Computed values

Within DFT (r2SCAN), Ag on Ge's site at the 30° Shockley partial in Ge (Fd-3m) (Burgers vector 1/6⟨112⟩, line along ⟨110⟩, glide plane (111), core structure: glide set, with its core atoms paired along the line, one defect per 16.1 Å of line) is found to have an Ag nearest-neighbour distance at the dislocation core (q = -1) of 2.49 angstrom, a Löwdin charge on Ag at the dislocation core in charge state -1 of 0.73 e, a distance of the lowest-energy site from the dislocation core centre, charge state -1 of 2.1 angstrom and a percentage excess in Voronoi volume, in the pristine core, at its preferred site in charge state -1 of 8.5 %.

Within DFT (r2SCAN), interstitial Ag in amorphous Si₄O₅N₂ (charge -1 e, most stable site in each amorphous cell, cell-averaged) (remark: this method missed its lab check; a learned potential made the glass) is found to have a shortest Ag–X distance (X = any atom) of 2.11 angstrom.